Computed values

When a pair of neutral Cd and Hg atoms in vacuum (most stable electronic state found within the spin-unrestricted approach) is calculated with scalar-relativistic r2SCAN, the expectation value of S² (1.5 Å apart) is 2.01, the expectation value of S² (1.6 Å apart) is 0.00, the expectation value of S² (1.8 Å apart) is 0.00, the expectation value of S² (2 Å apart) is 0.00, the expectation value of S² (2.2 Å apart) is 0.00 and the expectation value of S² (2.4 Å apart) is 0.00. When a pair of neutral Al and Re atoms in vacuum (most stable electronic state found within the spin-unrestricted approach) is calculated with scalar-relativistic r2SCAN, the expectation value of S² (0.6 Å apart) is 0.00, the expectation value of S² (0.7 Å apart) is 0.37, the expectation value of S² (0.8 Å apart) is 0.22, the expectation value of S² (0.9 Å apart) is 0.00, the expectation value of S² (1 Å apart) is 0.00 and the expectation value of S² (1.1 Å apart) is 0.00. We ran scalar-relativistic r2SCAN on a pair of neutral V and Se atoms in vacuum (most stable electronic state found within the spin-unrestricted approach) and found that its expectation value of S² (2 Å apart) is 3.89. When an isolated pair of neutral Li and Zr atoms (lowest electronic state found, spin-unrestricted) is calculated with scalar-relativistic r2SCAN, the expectation value of S² (0.8 Å apart) is 0.80, the expectation value of S² (0.9 Å apart) is 0.82, the expectation value of S² (1 Å apart) is 0.86, the expectation value of S² (1.1 Å apart) is 0.94, the expectation value of S² (1.2 Å apart) is 1.03 and the expectation value of S² (1.3 Å apart) is 1.11. We ran scalar-relativistic r2SCAN on a pair of neutral B and Ga atoms in vacuum (most stable electronic state found within the spin-unrestricted approach) and found that its expectation value of S² (0.35 Å apart) is 0.00, its expectation value of S² (0.4 Å apart) is 0.00, its expectation value of S² (0.45 Å apart) is 0.00, its expectation value of S² (0.5 Å apart) is 0.00, its expectation value of S² (0.6 Å apart) is 2.01 and its expectation value of S² (0.7 Å apart) is 2.01. We ran scalar-relativistic r2SCAN on an isolated pair of neutral Ru and Lu atoms (lowest electronic state found, spin-unrestricted) and found that its expectation value of S² (1.4 Å apart) is 0.75, its expectation value of S² (1.5 Å apart) is 0.75, its expectation value of S² (1.6 Å apart) is 0.75, its expectation value of S² (1.8 Å apart) is 0.76 and its expectation value of S² (2 Å apart) is 0.78. We ran scalar-relativistic r2SCAN on a pair of neutral H and La atoms in vacuum (most stable electronic state found within the spin-unrestricted approach) and found that its expectation value of S² (0.25 Å apart) is 0.01, its expectation value of S² (0.3 Å apart) is 0.01, its expectation value of S² (0.35 Å apart) is 0.00, its expectation value of S² (0.4 Å apart) is 0.00, its expectation value of S² (0.45 Å apart) is 0.00 and its expectation value of S² (0.5 Å apart) is 0.41. We ran scalar-relativistic r2SCAN on a pair of neutral Ar and Re atoms in vacuum (most stable electronic state found within the spin-unrestricted approach) and found that its expectation value of S² (0.7 Å apart) is 0.75, its expectation value of S² (0.8 Å apart) is 0.75, its expectation value of S² (0.9 Å apart) is 3.75, its expectation value of S² (1 Å apart) is 3.76, its expectation value of S² (1.1 Å apart) is 0.76 and its expectation value of S² (1.2 Å apart) is 0.76.